With r²SCAN-D4 on a saddle from the learned potential OrbMol-v2, we obtain for the gas-phase oxidative addition WCp2 + HF → WHCp2F (remark: not checked against measurements; DFT didn't confirm this saddle; strong spin-orbit coupling is left out) an Eel(TS) − ΣE_el(isolated reactants) for the singlet path of 20.5 kJ/mol. Calculations on the gas-phase ligand exchange TaCp(CO)4 + Al(CH3)3 → Ta(CH3)(CO)4 + Al(CH3)2Cp with r²SCAN-D4 on a saddle from the learned potential OrbMol-v2 (remark: not checked against measurements; DFT didn't confirm this saddle) yield an Eel(TS) − ΣE_el(isolated reactants) for the singlet path of 255.2 kJ/mol.